- AlN with dual cation substitution by Mg (8.33%) and Hf (8.33%) in the layered-hexagonal (h-BN-type) phase, layers held planar, lattice-matched in plane to wurtzite (0001), biaxially strained by +1%, one SQS supercell (Al40Mg4Hf4N48): DFT (r2SCAN) (remark: not checked against measurements) lattice constant a 3.207 Å, lattice constant c 4.432 Å
- In-doped BaTiO3 perovskite with 1 In on Ti sites and 1 interstitial hydrogen per 8 f.u., most stable configuration found, fully relaxed, P1 symmetry, pseudocubic a ≤ b ≤ c: r2SCAN+rVV10 (remark: not checked against measurements) lattice constant a 4.009 Å, lattice constant b 4.043 Å, lattice constant c 4.094 Å, volume per formula unit 66.37 Å³, mean bond angle at the anions that join octahedra 172.5 degrees, largest deviation of a cell angle from 90° 0.3 degrees
- 16-formula-unit rock-salt MgO cell with 2 B on the Mg sublattice and 1 empty Mg site, lowest arrangement found, stress-free, space group Fmm2, pseudocubic axes a ≤ b ≤ c: DFT (LDA) (remark: not checked against measurements) lattice constant a 4.090 Å, lattice constant b 4.090 Å, lattice constant c 4.295 Å, volume per formula unit 17.96 Å³, largest deviation of a cell angle from 90° 1.7 degrees
- zinc blende Zn0.67Mg0.33O doped with 16.7% Sr on the cation sites, 0 GPa, Zn24Mg16Sr8O48 quasirandom supercell, single configuration: DFT (LDA) (remark: not checked against measurements) lattice constant a 4.632 Å
- beryllium telluride (#216): DFT (r2SCAN) lattice constant a 5.663 Å; vs observed: a = 5.626 Å (sphalerite, 298 K)
- GaN with dual cation substitution by Mg (8.33%) and Si (8.33%) in the layered-hexagonal (h-BN-type) phase, layers held planar, lattice-matched in plane to wurtzite (0001), biaxially strained by +2%, one SQS supercell (Ga40Mg4Si4N48): DFT (r2SCAN) (remark: not checked against measurements) lattice constant a 3.240 Å, lattice constant c 4.814 Å
- Pb-substituted Ruddlesden-Popper Sr5Ti4O13 (1 Pb on Sr sites per 2 f.u.), stress-relaxed, space-group P1, aristotype Ruddlesden-Popper axes labelled so that a ≤ b: DFT (LDA) (remark: not checked against measurements) lattice constant a 3.848 Å, lattice constant b 3.856 Å, lattice constant c 35.589 Å, volume per formula unit 263.99 Å³, mean bond angle at the anions that join octahedra 172.9 degrees, largest deviation of a cell angle from 90° 0.4 degrees
- rutile-phase TiO2 containing 2 Y and 1 W in place of Ti atoms per 16 formula units, lowest-energy config. found, stress = 0, SG P1, ideal rutile axes, a ≤ b: DFT (LDA) (remark: not checked against measurements; the rutile cell can't hold a distortion that may lower it) lattice constant a 4.583 Å, lattice constant b 4.613 Å, lattice constant c 3.007 Å, volume per formula unit 31.78 Å³, largest deviation of a cell angle from 90° 0.8 degrees